## TiNb (001) surface [P4/nmm, No. 129], 12.9 Å film
DFT-PBEsol results
work function: 3.4 eV

## TaWS2Te2 [P-6m2], P substituting for Te, 1 in 8
optB88-vdW results
density of states within about 0.4 eV of the Fermi level: 0.553 states/eV per atom

## MnCo2Al4 [R-3m, No. 166]
DFT-PBEsol results
density of states within about 0.4 eV of the Fermi level: 0.493 states/eV per atom
largest spin moment on one atom: 2.654 μB

## Hf4Mn2Fe3Co3 [P-1, No. 2]
DFT-PBEsol results
mean distance from Fe to its 6 nearest neighbours: 2.420 Å

## InGa3N2Sb2 (11-20) surface [R3m, No. 160], 9.5 Å film
DFT (r2SCAN) results
remark: doubtful: the gap is so narrow that the bands may be crossed or inverted
calculated smallest direct gap: 0.262 eV

## disodium diselenide (11-20) surface [P6_3/mmc, No. 194], 11.6 Å film
DFT (r2SCAN) results
ionization potential: 4.4 eV

## Cu2Ge (001) surface [P4/nmm, No. 129], 11.9 Å film
DFT (LDA) results
remark: doubtful
density of states within about 0.2 eV of the Fermi level: 0.391 states/eV per atom

## PuIn (110) surface [P4/mmm, No. 123], 8.8 Å film
hybrid DFT (HSE06) results
remark: doubtful: it includes the strain energy of another functional's geometry
surface energy: 0.6 J/m²

## MgHfZn2 [Fm-3m, No. 225]
DFT (r2SCAN) results
lattice constant a: 6.494 Å
density: 8.089 g/cm³
mean distance to the nearest neighbour: 2.812 Å
shortest distance between two atoms: 2.812 Å

## cesium hexafluoroaurate(V) [R-3m, No. 166], (11-20) facet, 16.1 Å film
vdW-DF3-opt1 results
ionization potential: 8.9 eV

## Pt9Cu2In [P4/mmm, No. 123], neutral Cu antisite on the Pt site (site 2 of 4), 24-atom cell
vdW-DF3-opt1 results
density of states within about 0.4 eV of the Fermi level: 0.842 states/eV per atom

## BaZnGa [P-6m2, No. 187], neutral native Zn interstitial, 24-atom cell
WC results
density of states within about 0.4 eV of the Fermi level: 0.703 states/eV per atom

## wolframite-type indium orthoniobate, In-site Pd, 1 in 4
HSE12 results
calculated widest gap near the Fermi level: 2.192 eV
calculated gap between filled and empty levels: 2.192 eV
net spin moment of the cell: 1 μB
largest spin moment on one atom: 0.649 μB

## Ca5Ag4Zn, (101) surface slab, about 7 Å thick ({510} on the underlying cubic axes), with Cu for the outermost Ag
DFT (r2SCAN) results
density of states within about 0.2 eV of the Fermi level: 0.580 states/eV per atom

## PtNi4Cu4 (100) surface [I4/mmm, No. 139], 3.8 Å film
DFT (r2SCAN) results
density of states within about 0.2 eV of the Fermi level: 0.615 states/eV per atom
largest spin moment on one atom: 0.881 μB

## zirconium(IV) molybdate [P-3m1, No. 164]
rev-vdW-DF2 results
shear modulus (Hill average): 8.33 GPa
Young's modulus (Hill average): 22.93 GPa
elastic constant C13: 21.13 GPa
elastic constant C33: 13.73 GPa
Poisson's ratio (Hill average): 0.376

## D019 WIr3 [P6_3/mmc, No. 194], Ir-site Pt, 1 in 18
DFT (r2SCAN) results
density of states within about 0.4 eV of the Fermi level: 0.572 states/eV per atom

## TiVN2 [P4/mmm, No. 123]
DFT-PBEsol results
volume: 9 Å³ per atom

## iron trigallide [P4_2/mnm, No. 136], Fe-site Bi, 1 in 8
r2SCAN+rVV10 results
remark: doubtful: the moment doesn't fit the electron count, so bands are partly filled on this k-mesh
net spin moment of the cell: 6.556 μB
largest spin moment on one atom: 1.517 μB

## Ca5S4Se (110) surface [C2/m, No. 12], 7.6 Å film
DFT (LDA) results
electron affinity: 2.7 eV

## SrCu [Pnma], neutral Sr vacancy (site 2 of 2), 32-atom cell, Sr-rich
DFT (LDA) results
remark: doubtful: it includes the strain energy of another functional's geometry
formation energy: 2.8 eV

## La3CeCo2Ni2N2 [Fmmm, No. 69]
SevenNet-l3i5 (machine-learned potential) results
formation energy: -0.6 eV per atom

## marcasite-type osmium ditelluride
DFT (LDA) results
calculated band gap: 0.6 eV

## TaNbAl2F10 [C2/m]
DFT (r2SCAN) results
mean distance from Nb to its 6 nearest neighbours: 2.209 Å
mean distance from Ta to its 6 nearest neighbours: 2.193 Å